compound; case; method; remark; result
the reaction Ru(C2H5)(Cp)* → Ru(Cp)* + C2H5* on Ru(0001); -; harmonic transition-state theory on RPBE//rev-vdW-DF2; no saddle, as the path falls straight to the products; "base-10 logarithm of the forward reaction rate constant in s⁻¹ at 200 °C 10.3; base-10 logarithm of the forward reaction rate constant in s⁻¹ at 300 °C 10.7; base-10 logarithm of the forward reaction rate constant in s⁻¹ at 400 °C 11.0; log10 kb (s⁻¹ per site, unit coverages) at 300 °C 3.8"
dissociative ionization of gaseous PdBr2 into PdBr + Br⁺ + 2 e⁻ by electron impact; -; r2SCAN-D4//ωB97X-D3(BJ); not checked against measurements; reaction threshold energy from thermochemistry at 0 K 14.00 eV
the aqueous half-reaction [Te(OH)6] + 2 e⁻ ⇌ [TeO2(OH)2]²⁻ + 2 H2O; -; ωB97M-V/SMD//B3LYP-D4 with 12 explicit outer waters plus a DLPNO-CCSD(T) correction found without them; the method's mean absolute error on like measurements is 0.09 V; standard potential E° vs. SHE 0.38 V
Si (Fd-3m) with B on 0.463% of the Si sites (2.3×10²⁰ cm⁻³); periodic array of neutral dopants, at the undoped r2SCAN lattice, no spin-orbit coupling; LAK on r2SCAN geometries; the same calculation in HSE06 missed its lab check; "rigid-band optical mass of the undoped host at the same hole density 0.349 m_e; bare plasma frequency ωp of the pristine host under rigid-band p-type doping to the same carrier density 0.953 eV"
the aqueous cleavage of the Si-N bond of Si(OH)3-NHCH3 (a cluster model of SiCN) by F⁻; 3 further explicit waters, etchant at 1 mol/L, associative path; ωB97M-V/SMD//B3LYP-D4; this method missed its lab check; "Gibbs energy change ΔG for forming the prereaction complex from the separated reactants at 25 °C 26.3 kJ mol⁻¹; free energy of the Si–F bond-forming transition state TS1 relative to the isolated reactants at 25 °C 39.8 kJ mol⁻¹; G_rel of the 1st intermediate (adduct, T = 25 °C, referenced to separated reactants) 35.6 kJ mol⁻¹; free energy of the hydrogen-transfer transition state TS2 with respect to the isolated reactants at 25 °C 41.2 kJ mol⁻¹; G_rel of intermediate 2 (adduct, 25 °C, reference: reactants at infinite separation) 19.8 kJ mol⁻¹; G(TS3, H transfer) − G(isolated reactants) at 25 °C 23.5 kJ mol⁻¹"
alpha-quartz silicon dioxide; C–B defect pair (C_O–B_Si), defect charge of +1; r²SCAN; -; "Bader atomic charge at a single O site (distance to defect centre: 1.9 Å) -1.30 e; Bader atomic charge at a single O site (distance to defect centre: 2.0 Å) -1.58 e; Bader atomic charge at a single O site (distance to defect centre: 2.1 Å) -1.58 e; Bader atomic charge at a single Si site (distance to defect centre: 2.1 Å) 3.13 e; Bader atomic charge at a single O site (distance to defect centre: 2.7 Å) -1.61 e; Bader atomic charge at a single O site (distance to defect centre: 3.1 Å) -1.60 e"
InGaZnO4 with an amorphous structure; "In atom (bonded to 5 O; to 6 O without the defect; 3.50 Å from the defect) at an O vacancy holding one H (charge -1; as H on metal; the missing O was bonded to 1 In, 2 Ga and 1 Zn; nearest metals Ga at 2.0 Å, Zn at 2.0 Å, Ga at 2.2 Å, In at 2.4 Å and Zn at 3.3 Å)"; HSE06 on r2SCAN geometries; "such values missed their lab check, which had only other elements; a learned potential made the glass; it may ionize in a larger cell; metals trap two of the electrons, and in HSE06 such forms are almost never as stable as charge +1"; ¹¹⁵In quadrupolar coupling constant C_Q -235 MHz
nickel–cadmium neutral-atom pair in isolation; energy: CM frame, scattering: classical, potential: repulsive part, state: lowest found; scalar-relativistic LDA; not checked against measurements; "transport cross-section σtr at E = 100 eV 4.23 Å²; transport cross-section σtr at E = 300 eV 2.66 Å²; transport cross-section σtr at E = 1000 eV 1.44 Å²; transport cross-section σtr at E = 3000 eV 0.782 Å²"
a Si dangling bond (backed by two Ge and one O) near the interface of HfO2/SiO2 on Si0.75Ge0.25(001) strained to Si; 0.4 Å into the Si0.75Ge0.25 from interface 4, the lower (001) face of Si0.75Ge0.25 against SiO2, total charge +1, reaction: Si-H + H on an anion → bare Si + H2; r2SCAN + harmonic transition-state theory; "one path at one site in one model; the reactants have a lower arrangement; only H's modes are counted; no tunnelling; the same calculation in HSE06 missed its lab check"; "deuterium kinetic isotope effect (kH/kD) on the forward rate constant at 125 °C 6.0; deuterium kinetic isotope effect (kH/kD) on the forward rate constant at 400 °C 3.0"
hydrogen at the Σ5 (210)[001] symmetric tilt grain boundary in bcc tungsten; 1 solute atom per 0.90 nm²; r²SCAN; not checked against measurements; energy to move an interstitial solute from bulk W to the free surface, solute as found on cleavage (negative if bound) -1.70 eV
a-Si3N4 with 4.3 NH2/nm² and 4.3 NH/nm²; "reaction N-H* + Ru(tmm)(CO)3 → N-Ru(CO)3(tmm·H)* (Ru(tmm)(CO)3 = tricarbonyl(trimethylenemethane)ruthenium) at a full inhibitor layer of dichlorodimethylsilane (bound by SiMe2Cl2 + H* → SiC2H6Cl* + HCl; 2.6 per nm²), less one molecule per cell,, A = 1.16 nm² per cell"; rev-vdW-DF2//r2SCAN+rVV10; "not checked against measurements; from a constrained structure, not a true saddle; its edge-sharing tetrahedra may be unusually reactive; one patch of a glass that a learned potential made; the slab has a lower form; the true top may be higher"; "transition-state level, with the zero of energy at the separated reactants 0.69 eV; transition-state energy relative to the adsorbed state 1.21 eV; transition-state energy difference between the inhibited and uninhibited surfaces (inhibited − uninhibited, each at its best site) 0.30 eV"
gas-phase dissociation BCl2(SMe)⁺ → BCl(SMe) + Cl⁺; -; ωB97M-V//ωB97X-D3(BJ); not checked against measurements; dissociation energy at 0 K 8.57 eV
ZnF* dissociation to Zn* and F* on the Mo(110) surface; -; r2SCAN+rVV10//rev-vdW-DF2; "the same calculation in rev-vdW-DF2 missed its lab check; the saddle is mainly another motion than the bond's breaking"; ETS − EIS, with the adsorbed reactant as initial state 0.05 eV
fcc Cu(110) roughened by a two-layer-high mound of about one monolayer of its own atoms; surface cell area 108 Å²; r2SCAN + Boltzmann transport; this method missed its lab check; "complement of the specularity parameter, 1 - p (0 for specular scattering) 0.510; resistivity increase due to surface scattering times film thickness, per surface, for thick films, averaged over the direction of current flow 6.71 μΩ cm nm; one surface's contribution to (ρ − ρ0)d in a thick film with current along [1-10] 4.73 μΩ cm nm; one surface's contribution to (ρ − ρ0)d in a thick film with current along [001] 8.69 μΩ cm nm"
V_O–N complex near the a-SiO2/a-InGaZnO4 interface; 0.3 Å from interface 1 on the amorphous SiO2 side; HSE06; "one site in one model; not checked against measurements"; N binding energy at fixed charge state q = 0 (free-atom reference, positive = bound) 4.91 eV
pristine Si0.5Ge0.5(100) with tilted dimers in a p(2×2) arrangement; PH3 adsorbed, cell footprint 1.22 nm², gas pressure set to 10 Pa; transition-state theory on HSE06-D3(BJ)//r2SCAN+rVV10; "not checked against measurements; one random arrangement of the alloy"; log10 of the fractional coverage of physisorbed or chemisorbed intact molecules in equilibrium with the gas at 250 °C, not counting reactions 0.0